Calculated properties

Crystal & Symmetry & Method & Formation energy [eV per atom] \\
\hline
SrThOs2Ir2B4 & F222, no. 22 & r²SCAN & -0.64 \\